## α-cristobalite SiO2(101) with 4.9 single silanols per nm², N atom (in C6H18N3Sn; bonded to 2 C and Sn) of the adsorbed product of the step O-H* + Sn(NMe2)4 → O-Sn(NMe2)3* + HNMe2, coverage 0.61 per nm²
r2SCAN ΔSCF on r2SCAN+rVV10 geometries results
remark: its lab check passed, but had no case like this; the product may have lower forms
EB(N 1s) (adsorbate-free surface E_vac = 0, calibrated to one experimental line): 404.20 eV

## amorphous Si3N4 bearing 4.3 NH2 groups and 4.3 NH groups per square nanometer, surface N atom (bonded to 2 Si, and to O of the adsorbate; 1.7 Å below the adsorbate-free surface's top heavy atom) beside intact adsorbed RuO4, adsorbed at an areal density of 0.86/nm²
HSE06 ΔSCF on r2SCAN+rVV10 geometries results
remark: its lab check passed, but had no case like this; one small patch, and a learned potential made the glass; the surface is metastable, as it has a lower form; a bond of the surface opens
EB(N 1s) (adsorbate-free surface E_vac = 0, calibrated to one experimental line): 402.87 eV
N 1s core-level shift with respect to the substrate line: 1.80 eV